AuBa3As (C2/m) / r²SCAN+rVV10 / magnetization: 0.045 T / spin polarization at EF: 16 %
AlMnRb2Se4 (Fddd) / r²SCAN+rVV10 / magnetization: 0.19 T / spin polarization at EF: 100 %
Mn3HfP2 (C2/m) / DFT-r2SCAN / magnetization: 0.45 T / spin polarization at EF: 28 %
Ga3RhTi4 (P4/mmm) / DFT-r2SCAN / magnetization: 0.047 T / spin polarization at EF: 9 %